RbSmO₂ (No. 166), Rb on the Sm site (Rb_{Sm}) | r2SCAN with HSE06 band edges (remark: further charges may be stable) | zero phonon line (electron capture at charge -1) 3.38 eV | relaxation energy (electron capture at charge -1) 0.99 eV | mean phonon energy (electron capture at charge -1) 34 meV | lower bound on the Huang Rhys factor (electron capture at charge -1) 29.2 | classical barrier to nonradiative capture (electron capture at charge -1) 1.45 eV | emission peak if radiative (electron capture at charge -1) 2.39 eV
In₂TeSe₂ (No. 109), Se on the Te site (Se_{Te}) | r2SCAN+rVV10 with HSE06 band edges | transition level above valence band (+1/0) 0.06 eV | transition level below conduction band (+1/0) 2.14 eV
Co₀.₇₅Ni₀.₂₅Si (No. 198), chemically disordered alloy | r2SCAN meta-GGA | mean nearest neighbour distances (Co–Co) 2.72 Å | mean nearest neighbour distances (Co–Ni) 2.70 Å | mean nearest neighbour distances (Co–Si) 2.35 Å | mean nearest neighbour distances (Ni–Ni) 2.68 Å | mean nearest neighbour distances (Ni–Si) 2.38 Å
alpha-BiTaO₄ (010), outermost layer a half-occupied layer of Bi, subsurface O, from the bulk band edges | HSE06 hybrid DFT | ionization potential 5.9 eV
Y₃GaN (110) (No. 221), outermost layer a half-occupied layer of Y, subsurface YGaN | r2SCAN meta-GGA | work function 2.7 eV
Ba₂Y₂O₅ (No. 12), substitutional F on the O site (F_{O}), 2a position with (x, y, z) = (0, 0, 0) | HSE06 hybrid DFT | transition level above valence band (+1/0) 4.31 eV | transition level below conduction band (+1/0) 0.04 eV
ZrNi₄In (No. 216) | r2SCAN meta-GGA | formation energy -0.4 eV/atom
orthorhombic BeSiN₂, substitutional C on the N site (C_{N}), 4a position with (x, y, z) = (0.08, 0.62, 0.37) | r2SCAN with HSE06 band edges | unpaired electrons (charge +1) 0.00 | unpaired electrons (charge 0) 1 | unpaired electrons (charge -1) 0.00